the gas-phase dissociation AsO → As + O was studied in CCSD(T)//ωB97X-D3(BJ) (remark: not checked against measurements), where its bond dissociation energy D_0 equals 4.83 eV.